{"formula": "the reaction AlH3Cl* → AlH3* + Cl* on Al/Sc-terminated Al3Sc(111)", "xc": "rev-vdW-DF2", "d_TS(Al-Cl), breaking bond [angstrom]": 2.39, "ν_imag of the transition state (magnitude, slab frozen) [1/cm]": 79, "Bader charge on the adsorbate in the transition state (net) [e]": -1.04, "zero-point energy contribution to the forward activation barrier [eV]": -0.01}